Calculated properties

interstitial O near the interface of amorphous HfO2 on amorphous In2O3 (2.3 Å into the amorphous In2O3 from interface 2, bonded to 1 In + 1 O at charge +2, bonded to 3 In at charge -2) was studied in HSE06 hybrid DFT (remark: one site in one model; this method missed its lab check), where its 17O isotropic hyperfine interaction at the main spin-bearing atom, charge state +1 equals -46.3 MHz.